First-principles data

SnSiGe2 (space group P3m1) (+2.4% uniaxial strain along [11-20], other dimensions held) was studied in GFN1-xTB (tight binding), where its E_strain equals 4.647 meV atom⁻¹ and its uniaxial stress (tension positive) equals 2.337 GPa.

TaSiC2 (space group P63mc) was studied in PBEsol, where its formation energy equals 0.09 eV per atom.